First-principles data

With HISS, we obtain for a Ge-centred dangling bond with Si₂Ge back-bonds near the SiO₂/Si₀.₂₅Ge₀.₇₅(001) interface with Si₀.₂₅Ge₀.₇₅ at its own relaxed lattice constant (1.4 Å into the Si0.25Ge0.75 from interface 1, total charge +1, reaction: Ge-H + H in a bond of the channel → bare Ge + H2) (remark: one path at one site in one model; the same calculation in HSE06 missed its lab check) a transition-state energy relative to an isolated neutral dangling bond, gas-phase H₂ and a hole at the valence-band maximum of Si₀.₂₅Ge₀.₇₅ of 1.01 eV and an energy of the final state with respect to the bare neutral dangling bond, a free H₂ molecule and a hole at the Si₀.₂₅Ge₀.₇₅ valence band maximum of 0.05 eV.